First-principles data

[r2SCAN+rVV10 with HSE06 band edges] AlSb [F-43m], Mn on Al's site, in the growth that favours it most, with chemical potentials relative to the elements of -0.43 eV for Mn and -0.3 eV for Al (remark: not checked against measurements): formation energy (charge 0, Fermi level at VBM) = 1.31 eV, formation energy (charge -1, Fermi level at VBM) = 1.55 eV, ΔHf (EF = E_VBM + Eg/2) = 0.67 eV
[RPBE//r2SCAN+rVV10] Si(001)-(2×1):H with rebonded SB steps, reaction SiHCl(g) + H* → SiH2Cl* (insertion in a surface bond) at a surface Si atom that is rebonded to a step, 4.73 nm² slab cell (remark: not checked against measurements; other bonds change too; the product isn't quite the equation's): reaction energy relative to the separated reactants = -0.22 eV
[RPBE//rev-vdW-DF2] MoF_ads → Mo_ads + F_ads on Mo₃Si(110), Si-terminated (remark: the saddle has no imaginary mode on a rigid slab; an earlier saddle may be higher): forward activation barrier from the adsorbed reactant = 1.10 eV
[r2SCAN+rVV10] amorphous Ta₂O₅ with 4.7 OH/nm², reaction O-H* + AlEt3 → O-AlEt2* + C2H6 (first ligand exchange), 1.27 nm² slab cell (remark: one patch of a glass that a learned potential made): d(H–C) at the TS (bond formed) = 1.53 Å, d(Al–O) at the TS (bond formed) = 1.85 Å, R(O-H) in the transition-state geometry, bond broken = 1.15 Å, R(Al-C) in the transition-state geometry, bond broken = 2.11 Å, minimum possible magnitude of the imaginary frequency at the saddle point = 635 1/cm
[scalar-relativistic CCSD(T)] isolated Br⁰–In⁰ atom pair, most stable electronic state found, E = 0 for the dissociated atoms (remark: not checked against measurements): interaction energy at a separation of 1 Å = 197.8 eV, interaction energy at a separation of 1.1 Å = 125.7 eV, interaction energy at a separation of 1.2 Å = 81.57 eV, interaction energy at a separation of 1.3 Å = 53.47 eV, interaction energy at a separation of 1.4 Å = 34.91 eV, interaction energy at a separation of 1.5 Å = 22.33 eV
[PBEsol ΔSCF on r2SCAN+rVV10 geometries] silanol-terminated α-quartz SiO₂(0001) slab (geminal SiOH: 9.7 nm⁻²), N atom (in C12H31N4W; bonded to H, 2 C and W; donating an H bond to O) of reacted W(NtBu)2(NMe2)2 (turned into C12H31N4W (with H from the slab, on O)), adsorption density 0.70 nm⁻² (remark: its lab check passed, but had no case like this; other products may be lower): N 1s core-electron binding energy (CEBE) from the adsorbate-free substrate's vacuum level on a scale anchored to one measured line = 405.23 eV
[r²SCAN] arsenic-doped 4H-SiC (P6_3mc) containing 3.0×10²¹ cm⁻³ of substitutional As_C (6.25% of that sublattice), ordered array of neutral impurities on hexagonal (h) sites, 4 nearest-neighbor Si, pure host's r2SCAN lattice, local symmetry 3m, spin-orbit coupling neglected (remark: not checked against measurements; another form is close in energy, and other methods may prefer it; its carriers are neither clearly free nor bound; the valence band edge is ill-defined): doping-induced shift of the lowest sublevel of the split valence band edge = -0.382 eV, share of the valence-band-edge spectral weight in the lowest split level = 49 %, energy of the second-lowest VBM-derived level in the doped crystal relative to the undoped VBM = 0.727 eV, spectral weight of the second-lowest sublevel of the split valence band edge = 44 %
[transition-state theory on r2SCAN+rVV10] bare Pt(111) surface, reaction pyridine → C5H4N* + H* (by C-H scission), 1.07 nm² slab cell, gas phase at 10 Pa (remark: this method missed its lab check on sticking probabilities; its electronic state is in doubt): Arrhenius Ea of the reaction from the adsorbed state at 250 °C = 0.97 eV, base-10 logarithm of the Arrhenius A factor for reaction from the adsorbed precursor state in s⁻¹ at 250 °C = 14.4, log10 of the forward rate constant from the adsorbed state (s⁻¹) at 250 °C = 5.0, log10 kr (reverse reaction, kr in s⁻¹) at 250 °C = 3.7, log10 of the reaction probability at 250 °C = 0.0
[ωB97M-V//ωB97X-D3(BJ)] gas-phase dissociation PO(OMe)⁻ → PO + OCH3⁻ (remark: not checked against measurements): reaction energy for dissociation at 0 K = 3.05 eV
[rev-vdW-DF2] Cu(dmap)2 adsorbed on Al-terminated θ-CuAl2(001) precovered with 1.6 dmap per nm², 1.83 nm² cell, dmap: 1-dimethylamino-2-propoxide (remark: the layer rearranges into a higher form than its reference, and a lower one may exist): d(Cu_ads–Al_surf), shortest = 2.34 Å, d(O_ads–Al_surf), shortest = 1.83 Å, d(N_ads–Al_surf), shortest = 2.25 Å, longest C-C bond length in the adsorbate = 1.54 Å, longest copper-oxygen bond length in the adsorbate = 2.22 Å, longest carbon-oxygen bond length in the adsorbate = 1.42 Å
[r2SCAN with semicore states] InGaZnO₄ (amorphous), O atom (bonded to 1 Ga and 3 Zn at 1.84 to 2.05 Å), sample 8, generated by quenching, no defect introduced (remark: such values missed their lab check; a learned potential made the glass): electric quadrupole coupling constant C_Q of the O-17 nucleus = -2.45 MHz
[HISS] interstitial H near the interface of amorphous Al2O3 on amorphous InGaZnO4, 4.7 Å into the amorphous InGaZnO4 from interface 1, bonded to 1 O at charge +1, bonded to 1 In + 1 Zn at charge -1, Fermi level at the VBM of amorphous InGaZnO4, against H2 molecules (remark: one site in one model; its depth differs with its charge; not checked against measurements): formation energy (q = -1) = 4.03 eV
[transition-state theory on ωB97M-V//r2SCAN+rVV10] hydroxylated monoclinic ZrO₂ (1̄11) surface with a bridging OH density of 4.5 nm⁻², reaction [C4H10O3P]H* + MoO2Cl2 → [C4H10O3P]MoO2Cl* + HCl at a full inhibitor layer of butylphosphonic acid (bound by BuPO3H2 + OH* → PC4H10O3* + H2O; 4.5 per nm²), 1.33 nm² slab cell, gas phase at 10 Pa (remark: not checked against measurements; a chelated product may be lower; the reference layer relaxed to a lower form; the separated products may be too high; with estimated vibrations): Arrhenius activation energy for desorption of the gaseous product at 400 °C = 0.51 eV, lg(k_des/s⁻¹) for gaseous product desorption, T = 400 °C = 11.2
[GGA-PBEsol] diffusion of the Si vacancy along the (011) twin boundary in MnP-type NiSi (remark: not checked against measurements): energy of the defect at the boundary minus that of the same defect in bulk NiSi = -0.29 eV
[HSE06-D3(BJ)//r2SCAN+rVV10 with a CCSD(T) cluster correction] (100)-oriented Si₀.₅Ge₀.₅ with every surface dimer passivated as Si–OH and Ge–H, on alternate sides of the dimer row, etch step (*Ge)2(*GeH)Si(OH) + HBr(g) → (*Ge)2(*GeH)SiBr + H2O(g) (HBr replacing OH), Si site with initial bond lengths Si-O 1.66 Å and Si-Ge 2.39, 2.39, 2.46 Å, breaking the 1.66 Å bond, 1.22 nm² cell (remark: not checked against measurements; one random arrangement of the alloy): initial-state adsorption energy Ead (negative for binding) = -0.39 eV, net energy change from isolated reactants to isolated products = -0.32 eV, energy of reaction from infinitely separated reactants to surface-bound products prior to desorption = -0.69 eV, desorption energy of the gas-phase product = 0.37 eV
[ωB97M-V//r2SCAN+rVV10] GaN(101̄0) surface without adsorbates, neutral Y atom on Ga's site, 1.32 nm² slab cell (remark: r2SCAN+rVV10 missed its lab check): energy change on moving the atom from the sixth layer to the top layer = -1.60 eV, segregation energy from the sixth atomic layer to the second atomic layer, negative if favourable = -0.26 eV, segregation energy from the 6th to the 3rd atomic layer, negative if favorable = -0.31 eV, ΔE_seg (L6 → L4), <0 favourable = -0.04 eV
[ωB97M(2) with measured sublimation enthalpies and rev-vdW-DF2's formation energy of the solid] net deposition reaction 2RuH₂(PF₃)₄(g) + 6SiH₂I₂(g) = Ru₂Si₃(s) + 3SiI₄(g) + 8PF₃(g) + 8H₂(g) (remark: the same calculation in ωB97M-V missed its lab check): 298 K reaction enthalpy = 1.63 eV
[DD-r2SCAN] 4H-silicon carbide, cadmium-for-silicon substitution (CdSi), ground-state structure at each charge state q (remark: not checked against measurements): (-1/0) thermodynamic transition level above the valence band edge = 1.20 eV, shift per unit pressure of the (0/-1) defect level measured from the valence band edge, ET − EV = 4 meV/GPa, d(EC − ET)/dp, 0/-1 level = -1 meV/GPa
[optB88-vdW//rev-vdW-DF2] cyclo[CCHCHCHCH] on Si-terminated PtSi(011) (axes b < a < c) (remark: the same calculation in rev-vdW-DF2 missed its lab check): formation energy relative to CH₄(g) and H₂(g) = 5.28 eV
[r2SCAN+rVV10] monoclinic (P21/c) Hf0.25Zr0.75O2 with Ge on 6.25% of the cation sites, stress-free, one quasi-random Zr23Hf7Ge2O64 cell: mean BEC of Ge = 4.46 e, mean BEC of Zr = 5.26 e, mean BEC of Hf = 5.19 e, mean BEC of O = -2.60 e
[r2SCAN+rVV10//rev-vdW-DF2] reaction Ru(PhEt)(chd)* → Ru(chd)* + PhEt* on Ru(10-11), PhEt: ethylbenzene, chd: 1,3-cyclohexadiene (remark: the same calculation in rev-vdW-DF2 missed its lab check; the path may rise further; only an estimate, as no saddle converged): forward activation barrier from the adsorbed reactant = 0.85 eV, Ea,app (from the gas-phase reactant) = -1.73 eV
[r2SCAN+rVV10 on rescaled PBEsol geometries] cobalt(011̄6) surface [P6₃/mmc], non-reconstructed, misoriented from the (0001) plane (remark: not checked against measurements): E_surf = 2.87 J/m^2 [experiment: Co (phase not stated): mean surface energy = 2.282 J/m² (high temperature, printed temperature unit doubtful)]
[r²SCAN] amorphous 2:1:3 indium-gallium-zinc oxide, Zn atom (bonded to 3 O; to 4 O without the defect; 1.61 Å from the defect) at an O vacancy (charge 0; the missing O was bonded to 2 In and 2 Zn; nearest metals Zn at 1.6 Å, In at 1.7 Å, In at 2.4 Å, Zn at 2.4 Å and Zn at 3.7 Å) (remark: not checked against measurements; a learned potential made the glass; with the core hole its sign may differ): initial-state ΔBE(Zn 1s) vs. the Zn mean in the defect-free film = 0.53 eV, change in the atom's initial-state Zn 1s binding energy on introducing the defect = 0.41 eV
[HISS] beta-silicon nitride, osmium-for-silicon substitution (OsSi), total magnetic moment 1 μB for q = -1 and 0 μB for q = -2, metastable configuration at q = -1 (remark: one charge is never the lowest (negative U); the spin is unsure; such values missed their lab check): 0 K emission peak width (FWHM) for capture of a CBM electron by the -1 charge state = 0.51 eV, emission linewidth at 0 K for hole capture by the -2 charge state = 0.50 eV